NiZr2Si2 (No. 12) | DFT (LDA) (remark: doubtful: it includes the strain energy of another functional's geometry) | formation enthalpy: -1.0 eV/atom
NbTi2CN2 (No. 107) | WC (remark: doubtful: it includes the strain energy of another functional's geometry) | formation enthalpy: -1.6 eV/atom
GaAlHg4Cu10 (No. 65) | DFT-PBEsol | formation enthalpy: 0.0 eV/atom
Ni7Fe2Y2La (No. 5) | MACE-MPA-0 (machine-learned potential) | formation enthalpy: -0.3 eV/atom
Zn4CrHf7N4 (No. 8) | DFT-r2SCAN | formation enthalpy: -0.9 eV/atom
Nb4TaCN4 (No. 107) | SevenNet-l3i5 (machine-learned potential) | formation enthalpy: -0.9 eV/atom
NiCoY6Te2 (No. 6) | DFT-r2SCAN | formation enthalpy: -0.7 eV/atom
Sc3Ir2Cu (P4/mmm) | DFT-r2SCAN | formation enthalpy: -0.9 eV/atom
Cs2Cd2Br5Cl (I4/mmm) | PET-OMAD-S (machine-learned potential) | formation enthalpy: -1.4 eV/atom
Sc3Ca2Li3 (No. 38) | DFT-PBEsol | formation enthalpy: 0.3 eV/atom
GdPd2Ga3 (P6/mmm) | DFT-PBEsol | formation enthalpy: -0.8 eV/atom
Ni9Nb4Ti2 (No. 8) | DFT-r2SCAN | formation enthalpy: -0.2 eV/atom
PtGeS (No. 29) | rMS-RPBEl (remark: doubtful: it includes the strain energy of another functional's geometry) | formation enthalpy: -0.5 eV/atom
Bi2AuY (No. 129) | DFT-r2SCAN (remark: doubtful: it includes the strain energy of another functional's geometry) | formation enthalpy: -0.6 eV/atom
Pt2Ta (No. 63) | r2SCAN+rVV10 | formation enthalpy: -0.8 eV/atom
ZrSe (No. 63) | SevenNet-0 (machine-learned potential) | formation enthalpy: -1.2 eV/atom
AlZn3Ba4 (No. 25) | GAM (remark: doubtful: it includes the strain energy of another functional's geometry) | formation enthalpy: 0.3 eV/atom
Zn2SrRb2Se4 (No. 12) | revTPSS (remark: doubtful: it includes the strain energy of another functional's geometry) | formation enthalpy: -1.2 eV/atom
GaLa3C (No. 12) | TM (remark: doubtful: it includes the strain energy of another functional's geometry) | formation enthalpy: -0.3 eV/atom
Zn6S5Se (No. 21) | PET-OMAD-S (machine-learned potential) | formation enthalpy: -0.8 eV/atom
Mg2InBi (Pmmn) | PET-OMAD-S (machine-learned potential) | formation enthalpy: -0.1 eV/atom
InTi4SbN2 (No. 187) | DFT-r2SCAN | formation enthalpy: -1.2 eV/atom
BeSiSb2 (No. 122) | LAK (remark: doubtful: it includes the strain energy of another functional's geometry) | formation enthalpy: 0.1 eV/atom
Lu4ScLa3S12 (No. 6) | PET-OMAD-S (machine-learned potential) | formation enthalpy: -1.9 eV/atom
Pb3S2Te (No. 15) | LAK (remark: doubtful: it includes the strain energy of another functional's geometry) | formation enthalpy: -0.6 eV/atom
Ni2LaMgP2 (No. 164) | DFT-r2SCAN | formation enthalpy: -1.0 eV/atom
CuAl3Ti (No. 8) | DFT-PBEsol | formation enthalpy: -0.2 eV/atom
AlNi4 (No. 74) | DFT (LDA) (remark: doubtful: it includes the strain energy of another functional's geometry) | formation enthalpy: -0.3 eV/atom
GaLa3O (No. 12) | SOGGA (remark: doubtful: it includes the strain energy of another functional's geometry) | formation enthalpy: -1.3 eV/atom
AgAu3Sr2 (No. 8) | MACE-MPA-0 (machine-learned potential) | formation enthalpy: -0.6 eV/atom
In5Zr4Sc (No. 123) | r2SCAN+D3(BJ) | formation enthalpy: -0.5 eV/atom
Sc4CP2 (Pbam) | vdW-DF3-opt2 (remark: doubtful: it includes the strain energy of another functional's geometry) | formation enthalpy: -1.2 eV/atom